Computed values

Au5 Sb1 Si1 in P4/mmm, neutral antimony vacancy, 28 atoms per supercell, pure elements as reference | HSE06 (remark: doubtful: it includes the strain energy of another functional's geometry) | defect formation energy 0.58 eV
Hf2 N4 Ti1 Zr1 in P3m1 | TM | D(E) averaged from about 0.4 eV below to about 0.4 eV above E<sub>F</sub> 0.287 states/eV per atom
ordered Sn<sub>0.4</sub>Ge<sub>0.6</sub> in I4<sub>1</sub>, neutral antisite tin on the germanium sublattice (next to 3 Ge and 1 Sn), 30-atom cell, Sn-rich growth conditions | TPSS (remark: doubtful: it includes the strain energy of another functional's geometry) | defect formation energy 0.22 eV
lanthanum dititanate (La<sub>2</sub>Ti<sub>2</sub>O<sub>7</sub>), (110) thin film, thickness: approx. 12 Å, indexing: ordered cell | r2SCAN | electron affinity (EA) 1.81 eV